the overall ALD reaction RhF6(g) + 3 CH3CH2OH(g) → Rh(s) + 3 CH3CHO(g) + 6 HF(g) was studied in r2SCAN+rVV10//rev-vdW-DF2 (remark: this method missed its lab check, putting depositions too far uphill), where its electronic reaction energy equals -4.22 eV, its reaction free energy with each gas at 1 bar (200 °C) equals -8.15 eV, its reaction free energy with each gas at 1 bar (300 °C) equals -8.87 eV and its reaction free energy with each gas at 1 bar (400 °C) equals -9.61 eV.
Within RPBE//rev-vdW-DF2, the reaction Co(iPr-dad)2(g) + 2 SiH2I2(g) → CoSi2(s) + 2 CH3CH(CH3)NCCHNC(CH3)CH3(g) + 4 H2(g) + 4 I(g) (iPr-dad: 1,4-diisopropyl-1,4-diazabutadiene) (remark: this method missed its lab check, putting depositions too far uphill) is found to have an electronic reaction energy of 7.77 eV, a reaction free energy with each gas at 1 bar (200 °C) of 2.96 eV, a reaction free energy with each gas at 1 bar (300 °C) of 2.07 eV and a reaction free energy with each gas at 1 bar (400 °C) of 1.18 eV.
the reaction 13/15 Al3Ta(s) + TaCl5(g) → 5/3 AlCl3(s) + 14/15 Ta2Al(s) was studied in rev-vdW-DF2 (remark: this method missed its lab check, putting depositions too far uphill), where its electronic reaction energy equals -2.71 eV, its reaction free energy with each gas at 1 bar (200 °C) equals -1.59 eV, its reaction free energy with each gas at 1 bar (300 °C) equals -1.38 eV and its reaction free energy with each gas at 1 bar (400 °C) equals -1.16 eV.
the reaction 1/2 Mo3Si(s) + MoOCl4(g) → 2 MoCl2(s) + 1/2 SiO2(s) + 1/2 Mo(s) was studied in RPBE//rev-vdW-DF2 (remark: this method missed its lab check, putting depositions too far uphill), where its electronic reaction energy equals -2.03 eV, its reaction free energy with each gas at 1 bar (200 °C) equals -0.84 eV, its reaction free energy with each gas at 1 bar (300 °C) equals -0.61 eV and its reaction free energy with each gas at 1 bar (400 °C) equals -0.38 eV.
the reaction Mo(N(CH3)2)4(g) + 8/7 HCHO(g) → Mo(s) + 24/7 HN(CH3)2(g) + 4/7 HCN(g) + 8/7 CO(g) + 4/7 CH3(g) was studied in RPBE//rev-vdW-DF2 (remark: this method missed its lab check, putting depositions too far uphill), where its electronic reaction energy equals 0.17 eV, its reaction free energy with each gas at 1 bar (200 °C) equals -2.59 eV, its reaction free energy with each gas at 1 bar (300 °C) equals -3.14 eV and its reaction free energy with each gas at 1 bar (400 °C) equals -3.68 eV.
Within optB88-vdW//rev-vdW-DF2, the reaction 4/3 AlH3(N(CH3)3)(g) + RuCl4(g) → Ru(s) + 4/3 AlCl3(g) + 4/3 N(CH3)3(g) + 2 H2(g) (remark: this method missed its lab check, putting depositions too far uphill) is found to have an electronic reaction energy of -5.71 eV, a reaction free energy with each gas at 1 bar (200 °C) of -7.10 eV, a reaction free energy with each gas at 1 bar (300 °C) of -7.36 eV and a reaction free energy with each gas at 1 bar (400 °C) of -7.63 eV.
the reaction 27/2 NiSi2(s) + Ni(dmap)2(g) → 1/2 Si3N4(s) + 29/2 NiSi(s) + SiO2(s) + 10 SiC(s) + 12 H2(g) (dmap: 1-dimethylamino-2-propoxide) was studied in RPBE//rev-vdW-DF2 (remark: this method missed its lab check, putting depositions too far uphill), where its electronic reaction energy equals -8.52 eV, its reaction free energy with each gas at 1 bar (200 °C) equals -16.64 eV, its reaction free energy with each gas at 1 bar (300 °C) equals -17.78 eV and its reaction free energy with each gas at 1 bar (400 °C) equals -18.94 eV.
Within r2SCAN+rVV10//rev-vdW-DF2, the reaction 49/3 CuAl2(s) + Cu(hfac)(vtms)(g) → 2/3 Al2O3(s) + 3 Al4C3(s) + 2 AlF3(s) + 52/3 CuAl(s) + SiC(s) + 13/2 H2(g) (hfac: hexafluoroacetylacetonate, vtms: vinyltrimethylsilane, SiC5H12) (remark: this method missed its lab check, putting depositions too far uphill) is found to have an electronic reaction energy of -29.19 eV, a reaction free energy with each gas at 1 bar (200 °C) of -31.79 eV, a reaction free energy with each gas at 1 bar (300 °C) of -32.02 eV and a reaction free energy with each gas at 1 bar (400 °C) of -32.25 eV.
the reaction Ru(C6H6)(chd)(g) + 1/2 Si2H6(g) → RuSi(s) + 2 C6H6(g) + 5/2 H2(g) (chd: 1,3-cyclohexadiene) was studied in optB88-vdW//rev-vdW-DF2 (remark: this method missed its lab check, putting depositions too far uphill), where its electronic reaction energy equals -2.39 eV, its reaction free energy with each gas at 1 bar (200 °C) equals -4.42 eV, its reaction free energy with each gas at 1 bar (300 °C) equals -4.78 eV and its reaction free energy with each gas at 1 bar (400 °C) equals -5.15 eV.
Within rev-vdW-DF2, the reaction Ti(CH3)2Cp2(g) + 4 SiH3Cl(g) → TiSi2(s) + 2 SiCl2(g) + 6 C2H4(g) + 2 H2(g) (remark: this method missed its lab check, putting depositions too far uphill) is found to have an electronic reaction energy of 3.22 eV, a reaction free energy with each gas at 1 bar (200 °C) of -0.24 eV, a reaction free energy with each gas at 1 bar (300 °C) of -0.99 eV and a reaction free energy with each gas at 1 bar (400 °C) of -1.74 eV.
Within rev-vdW-DF2, the reaction NiCp(NO)(g) + 2 SiH4(g) → NiSi2(s) + 1/3 CpH(g) + 2/3 C2H2(g) + HCN(g) + CO(g) + 13/3 H2(g) (remark: this method missed its lab check, putting depositions too far uphill) is found to have an electronic reaction energy of 0.34 eV, a reaction free energy with each gas at 1 bar (200 °C) of -2.74 eV, a reaction free energy with each gas at 1 bar (300 °C) of -3.31 eV and a reaction free energy with each gas at 1 bar (400 °C) of -3.88 eV.
Within RPBE//rev-vdW-DF2, the reaction IrH(PF3)4(g) + AlH(CH3)2(g) → IrAl(s) + 4 PF3(g) + 2 CH4(g) (remark: this method missed its lab check, putting depositions too far uphill) is found to have an electronic reaction energy of -1.93 eV, a reaction free energy with each gas at 1 bar (200 °C) of -4.58 eV, a reaction free energy with each gas at 1 bar (300 °C) of -5.12 eV and a reaction free energy with each gas at 1 bar (400 °C) of -5.63 eV.
the reaction Ir(CH2CHCHCH2)Cp(g) + 2 HCHO(g) → Ir(s) + 9/2 C2H2(g) + 2 CO(g) + 3 H2(g) was studied in RPBE//rev-vdW-DF2 (remark: this method missed its lab check, putting depositions too far uphill), where its electronic reaction energy equals 8.89 eV, its reaction free energy with each gas at 1 bar (200 °C) equals 3.31 eV, its reaction free energy with each gas at 1 bar (300 °C) equals 2.33 eV and its reaction free energy with each gas at 1 bar (400 °C) equals 1.35 eV.
the reaction 2 Co(iPr-amd)2(g) + 9 Al(CH3)3(g) + 3/2 H2(g) → Co2Al9(s) + 10 CH3CHCH2(g) + 8 HCN(g) + 21 CH4(g) (iPr-amd: N,N'-diisopropylacetamidinate) was studied in RPBE//rev-vdW-DF2 (remark: this method missed its lab check, putting depositions too far uphill), where its electronic reaction energy equals -3.26 eV, its reaction free energy with each gas at 1 bar (200 °C) equals -20.86 eV, its reaction free energy with each gas at 1 bar (300 °C) equals -24.27 eV and its reaction free energy with each gas at 1 bar (400 °C) equals -27.61 eV.
Within RPBE//rev-vdW-DF2, the reaction Ti(N(CH3)2)4(g) + 7/2 [AlH(CH3)2]2(g) → TiAl2(s) + 4 Al(N(CH3)2)(CH3)2(g) + AlH2(CH3)(g) + 5 CH4(g) (remark: this method missed its lab check, putting depositions too far uphill) is found to have an electronic reaction energy of -1.82 eV, a reaction free energy with each gas at 1 bar (200 °C) of -4.85 eV, a reaction free energy with each gas at 1 bar (300 °C) of -5.52 eV and a reaction free energy with each gas at 1 bar (400 °C) of -6.16 eV.
the reaction 3 Ir(EtCp)(cod)(g) + 5 SiH3N(CH3)2(g) → Ir3Si5(s) + 3 cyclo[C(CHCH3)CHCHCHCH](g) + 3 CHCCCH(g) + 17/2 C2H2(g) + 5 HCN(g) + 28 H2(g) (cod: 1,5-cyclooctadiene) was studied in RPBE//rev-vdW-DF2 (remark: this method missed its lab check, putting depositions too far uphill), where its electronic reaction energy equals 40.17 eV, its reaction free energy with each gas at 1 bar (200 °C) equals 6.98 eV, its reaction free energy with each gas at 1 bar (300 °C) equals 1.36 eV and its reaction free energy with each gas at 1 bar (400 °C) equals -4.35 eV.